DFT results

SevenNet-0 (machine-learned potential) predicts that C4 Hf1 Si3 in P3m1 has a polycrystalline shear modulus in the Voigt-Reuss-Hill approximation of 68.84 GPa, a Young's modulus E in the Hill approximation of 185.9 GPa, a c<sub>11</sub> of 347.4 GPa, a c<sub>12</sub> of 138.7 GPa, a c<sub>13</sub> of 130.9 GPa and a c<sub>33</sub> of 362.7 GPa.
PET-OMat-S (machine-learned potential) predicts that Cu4 Ga1 O8 V1 in I-4m2 has a polycrystalline shear modulus in the Voigt-Reuss-Hill approximation of 37.36 GPa, a Young's modulus E in the Hill approximation of 97.04 GPa, a c<sub>11</sub> of 265.0 GPa, a c<sub>12</sub> of 116.5 GPa, a c<sub>13</sub> of 58.58 GPa and a c<sub>33</sub> of 46.02 GPa.
PET-OMAD-S (machine-learned potential) predicts that platinum silicide (PtSi) in P6<sub>3</sub>/mmc has a polycrystalline shear modulus in the Voigt-Reuss-Hill approximation of 56.14 GPa, a Young's modulus E in the Hill approximation of 152.9 GPa, a total energy with respect to the Pnma structure of 121.1 meV per atom, a Hill-averaged Poisson ratio of 0.362, a polycrystalline longitudinal elastic wave velocity v<sub>l</sub> of 4.684 km/s and a transverse elastic wave velocity in the polycrystal of 2.179 km/s.
SevenNet-l3i5 (machine-learned potential) gives As2 In5 P3 in R3m a polycrystalline shear modulus in the Voigt-Reuss-Hill approximation of 27.83 GPa, a Young's modulus E in the Hill approximation of 71.12 GPa, a c<sub>11</sub> of 92.81 GPa, a c<sub>12</sub> of 35.47 GPa, a c<sub>13</sub> of 30.83 GPa and a c<sub>33</sub> of 99.82 GPa.